Calculated properties

Calculations on ordered Hf₀.₅Zr₀.₅N (No. 123) with rev-vdW-DF2 yield a density of states within about 0.4 eV of the Fermi level of 0.313 states/eV per atom.
Calculations on a Zr dopant on a Ta site (ZrTa) in C15 TaCo₂ (1 out of 8) with DFT (PBE) yield a density of states within about 0.4 eV of the Fermi level of 1.427 states/eV per atom, a spin polarisation near the Fermi level of -14.52 % and a largest spin moment on one atom of 0.409 μB.
Calculations on a neutral W vacancy defect (VW) (site 4 of 4) in ordered WGe₀.₇₅Si₁.₂₅ (No. 6) (24-atom simulation cell) with DFT (PBEsol) yield a density of states within about 0.4 eV of the Fermi level of 0.145 states/eV per atom.
Calculations on NaHg₂SI (No. 123) with DFT (PBE) (remark: doubtful) yield a density of states within about 0.4 eV of the Fermi level of 0.164 states/eV per atom.
With DFT (PBE), we obtain for a neutral Sb vacancy defect (VSb) in SrPtSb (No. 187) ((0001) biaxial strain ε = +0.75% (indexed on the ordered crystal's axes), 24 atoms per cell) a density of states within about 0.4 eV of the Fermi level of 0.530 states/eV per atom.
With rSCAN, we obtain for a Mg dopant on a Hf site (MgHf) in hexagonal HfB₂ (with 25% magnesium) a density of states within about 0.4 eV of the Fermi level of 0.136 states/eV per atom.
With DFT (LDA), we obtain for Ti substituting for Sc in L12 ScAl3 (Pm-3m) (6.25% Ti) a density of states within about 0.4 eV of the Fermi level of 0.335 states/eV per atom.
Calculations on a Pb dopant on a Ti site (PbTi) (site 2 of 2) in Ti₂HfCN₂ (No. 44) (1 out of 10) with revPBE yield a density of states within about 0.4 eV of the Fermi level of 0.353 states/eV per atom.